First-principles data

We ran HSE03 on rhombohedral AlInN$_2$ (space group R3m) and found that its computed largest spacing between adjacent energy levels near the Fermi level is 1.472 eV and its computed gap between the highest occupied and lowest unoccupied levels is 1.472 eV. Experimentally, Al0.5In0.5N (alloy, wurtzite, P63mc) has an optical gap of 2.56 eV (film, sputtered on sapphire, degenerate n-type 10^20-10^21 cm-3, Burstein-Moss shifted).
When monoclinic TaInO$_4$ (space group C2/m) is calculated with WC, the computed largest spacing between adjacent energy levels near the Fermi level is 3.438 eV and the computed gap between the highest occupied and lowest unoccupied levels is 3.438 eV.
We ran HSE06 on Zn substituting for In in InPS2Se2 (space group P1) (1 in 6) and found that its computed largest spacing between adjacent energy levels near the Fermi level is 2.845 eV and its computed gap between the highest occupied and lowest unoccupied levels is 0.000 eV.
We ran HSE06 on the neutral point defect V$_{\mathrm{Hg}}$ (site 2 of 3) in monoclinic Zn$_3$Hg$_3$Se$_2$Te$_4$ (space group Cm) (36-atom cell) (remark: doubtful: the run may have ended in a false, metastable or unconverged electronic or spin state) and found that its computed largest spacing between adjacent energy levels near the Fermi level is 0.666 eV and its computed gap between the highest occupied and lowest unoccupied levels is 0.000 eV.
We ran HSE06 on P substituting for Cu in chalcopyrite CuAlS2 (space group I-42d) (1 in 8) and found that its computed largest spacing between adjacent energy levels near the Fermi level is 2.184 eV and its computed gap between the highest occupied and lowest unoccupied levels is 2.184 eV. In the lab, undoped CuAlS2 (chalcopyrite, I-42d) shows a band gap of 3.5 eV (298 K).
We ran r2SCAN on tetragonal PtS (space group P4$_2$/mmc) (under +1.5% of biaxial strain in the (001) plane) and found that its computed largest spacing between adjacent energy levels near the Fermi level is 0.822 eV and its computed gap between the highest occupied and lowest unoccupied levels is 0.822 eV. Experimentally, unstrained PtS (P42/mmc) has a band gap of 0.64 eV (thermal gap).
We ran HSE06 on the neutral point defect V$_{\mathrm{K}}$ in monoclinic CuAuK$_4$As$_2$ (space group C2/m) (32-atom cell) and found that its computed largest spacing between adjacent energy levels near the Fermi level is 1.634 eV and its computed gap between the highest occupied and lowest unoccupied levels is 0.000 eV.
We ran LMBJ on B-V$_2$O$_5$ (space group C2/c) and found that its computed largest spacing between adjacent energy levels near the Fermi level is 2.171 eV and its computed gap between the highest occupied and lowest unoccupied levels is 2.171 eV. Experimentally, V2O5 (Pmmn) has a band gap of 2.4 eV.
We ran HSE06+D3(BJ) on the point defect Nb$_{\mathrm{Ru}}$ in monoclinic RuSe$_2$ (space group C2/m) (1 in 12) and found that its computed largest spacing between adjacent energy levels near the Fermi level is 0.405 eV and its computed gap between the highest occupied and lowest unoccupied levels is 0.000 eV. As measured, undoped RuSe2 (Pa-3) has an optical gap of 1.0 eV (300 K, direct).
When the point defect B$_{\mathrm{Al}}$ (site 3 of 3) in monoclinic Al$_3$Ga$_2$In$_2$N$_7$ (space group Cm) (1 in 6) is calculated with HSE06, the computed largest spacing between adjacent energy levels near the Fermi level is 2.652 eV and the computed gap between the highest occupied and lowest unoccupied levels is 2.652 eV.
We ran HSE06 on anatase TiO$_2$ (space group I4$_1$/amd) and found that its computed largest spacing between adjacent energy levels near the Fermi level is 3.715 eV and its computed gap between the highest occupied and lowest unoccupied levels is 3.715 eV. In the lab, TiO2 (I41/amd) shows a band gap of 3.2 eV (anatase, bulk value).
We ran HSE06 on trigonal HgCd$_5$S$_4$Se$_2$ (space group P3m1) and found that its computed largest spacing between adjacent energy levels near the Fermi level is 1.296 eV and its computed gap between the highest occupied and lowest unoccupied levels is 1.296 eV.
We ran HSE06+D3(BJ) on a neutral S vacancy (site 1 of 4) in Sn3PtS4Se4 (space group Pm) (24-atom cell) and found that its computed largest spacing between adjacent energy levels near the Fermi level is 1.491 eV and its computed gap between the highest occupied and lowest unoccupied levels is 1.491 eV.
When orthorhombic CdCu$_2$SiS$_4$ (space group Pmn2$_1$) is calculated with Hartree-Fock, the computed largest spacing between adjacent energy levels near the Fermi level is 9.546 eV and the computed gap between the highest occupied and lowest unoccupied levels is 9.546 eV. Experiment gives CdCu2SiS4 (Pmn21) a band gap of 2.45 eV (orthorhombic).
We ran HISS on the point defect Cu$_{\mathrm{Ge}}$ in a sheet of GeS (1 in 16) and found that its computed largest spacing between adjacent energy levels near the Fermi level is 2.513 eV, its computed gap between the highest occupied and lowest unoccupied levels is 0.849 eV, its net magnetic moment of the simulation cell (spin only) is 1 μ_B and its maximum site-projected spin moment is 0.413 μ_B.
We ran LDA on orthorhombic SnClBr (space group Pnma) and found that its computed largest spacing between adjacent energy levels near the Fermi level is 2.440 eV and its computed gap between the highest occupied and lowest unoccupied levels is 2.440 eV.